First-principles data

harmonic transition-state theory on rev-vdW-DF2 predicts that the reaction MoCpN(CO)* → MoN(CO)* + (Cp)* on Mo(110) (remark: this method missed its lab check on barriers; only an estimate, as no saddle converged) has a log10 of the forward rate constant in s⁻¹ (200 °C) of -1.7, a log10 of the forward rate constant in s⁻¹ (300 °C) of 0.8, a log10 of the forward rate constant in s⁻¹ (400 °C) of 2.5 and a log10 of the backward rate constant in s⁻¹ (300 °C, per site at unit coverages) of 3.8.
harmonic transition-state theory on optB88-vdW//rev-vdW-DF2 predicts that the decomposition of CH2N* to CH2* + N* on the Mo/N-terminated (001) surface of β-Mo2N (remark: the same calculation in rev-vdW-DF2 missed its lab check on barriers) has a log10 of the forward rate constant in s⁻¹ (200 °C) of 0.9, a log10 of the forward rate constant in s⁻¹ (300 °C) of 3.1, a log10 of the forward rate constant in s⁻¹ (400 °C) of 4.7 and a log10 of the backward rate constant in s⁻¹ (300 °C, per site at unit coverages) of -1.2.